{"formula": "borosilicate glass with four B to 15 Si (modelled as Si30B8O72)", "case": "reaction B-O + HCl → B-Cl + H-O of one molecule with one B-O bond, at one 1.37 Å bond picked for a low transition state, with the attacked B bonded to 3 O, and the leaving O to 1 B and 1 Si at an angle of 130° to the bond, with the molecule beside it, before it reacts", "xc": "r²SCAN+rVV10", "remark": "the glass is a bond-switching model", "QTAIM charge of the attacked B center [e]": 2.44, "Bader effective charge of the departing O atom [e]": -1.63, "q_Bader(Cl of the molecule) [e]": -0.35, "Bader charge of the transferred hydrogen [e]": 0.34}